Calculated properties

DFT-r2SCAN predicts that a Ga atom (bonded to 4 O; 1.65 Å from the defect) at an O vacancy (charge +2; the missing O was bonded to 2 Ga and 1 Zn; nearest metals Ga at 1.6 Å, Ga at 2.4 Å, Zn at 2.8 Å, Ga at 3.4 Å and Ga at 3.6 Å) in Ga-Zn-O in the amorphous phase (Ga:Zn at. ratio 5:1) (remark: such values missed their lab check; a learned potential made the glass) has a quadrupole coupling C_Q of ⁷¹Ga of -10.2 MHz and a field-gradient asymmetry η of 0.35.

DFT-r2SCAN predicts that a Ga atom (bonded to 4 O at 1.79 to 1.91 Å) (the lower in coupling of 2 such) in Ga-Zn-O in the amorphous phase (Ga:Zn at. ratio 2:1) (quenched sample no. 7, free of defects) (remark: such values missed their lab check; a learned potential made the glass) has a quadrupole coupling C_Q of ⁷¹Ga of -18.1 MHz and a field-gradient asymmetry η of 0.15.

DFT-r2SCAN gives a Ga atom (bonded to 4 O; 3.15 Å from the defect) at an O vacancy holding one H (charge +1; as H on metal; the missing O was bonded to 4 Ga; nearest metals Ga at 1.9 Å, Ga at 2.1 Å, Ga at 2.5 Å, Ga at 2.7 Å and Ga at 3.0 Å) in amorphous In-Ga oxide (In:Ga = 1:5) (remark: such values missed their lab check; a learned potential made the glass; the structure isn't a minimum in HSE06; includes a lasting rearrangement of the glass) a quadrupole coupling C_Q of ⁷¹Ga of -20.8 MHz and a field-gradient asymmetry η of 0.81.

HSE06 on r2SCAN geometries gives a Ga atom (bonded to 4 O at 1.82 to 1.91 Å) (the higher in coupling of 2 such) in In-Ga-O in the amorphous phase (In:Ga at. ratio 1:2) (quenched sample no. 3, free of defects) (remark: such values missed their lab check; a learned potential made the glass; the sign means little, as η is near 1) a quadrupole coupling C_Q of ⁷¹Ga of 18.5 MHz.